DFT results

We ran r2SCAN+rVV10 on the reaction GaCH3* → Ga* + CH3* (decomposition of an adsorbed fragment; the group's CH3 moves to a surface Ge atom that is bonded to its site) bridging neighbouring atoms of two dimers in one row (Si and Si) on otherwise clean pseudomorphic Si0.5Ge0.5(001)-2×1 on Si (−2.0% in-plane strain) (2.36 nm² surface cell) (remark: one random arrangement of the alloy; the reference surface relaxed to a lower form) and found that its interatomic distance of the newly created C-Ge bond in the reaction product is 1.96 Å.